DFT results

According to r2SCAN+rVV10, a loss peak (mostly the O-H stretch of hydrogen-bonded OH bonded to two Al; the lower in wavenumber of 2 such) in the infrared difference spectrum (after less before, reacting groups only, field normal to the surface, 20 cm-1 line width) of the step O-H* + O-Hf(OH)3* → (O)2Hf(OH)2* + H2O (earlier: HfCl4 binds at O-H and loses Cl as HCl, then H2O replaces the grafted group's Cl with OH, releasing HCl (three times)) on hydroxylated α-Al2O3(0001), with 15.3 bridging OH per nm² (1.4 nm² cell) (remark: not checked against measurements; the product may have lower forms) has an infrared (IR) absorption intensity lost per simulation cell, as for one line of the same height of 120 km/mol.